## KNaSe5 (space group Cm)
r²SCAN+rVV10 shifted to the HSE06 gap results
refractive index at 589 nm nearly normal to the bc plane: 3.21
index of refraction along b at a wavelength of 589 nm: 4.26
principal index of refraction at λ = 589 nm with vibration direction 4° from c: 4.46

## La4MnSe7 (space group Cm)
r²SCAN+rVV10 shifted to the HSE06 gap results
principal refractive index at 589 nm (axis nearly normal to the ab plane): 2.87
n (λ = 589 nm, E at 7° to a): 2.93
refractive index at 589 nm for light polarized at 4° to b: 2.97

## CrSbS4 (space group C2/m)
r²SCAN+rVV10 shifted to the HSE06 gap results
refractive index at 589 nm nearly normal to the bc plane: 2.90
index of refraction along b at a wavelength of 589 nm: 3.58
principal index of refraction at λ = 589 nm with vibration direction 8° from c: 4.41

## Rb2KCrOF5 (space group Fmm2)
r²SCAN+U shifted to the HSE06 gap results
refractive index along the a axis at 589 nm: 1.51
index of refraction along b at a wavelength of 589 nm: 1.50
index of refraction along c at a wavelength of 589 nm: 1.67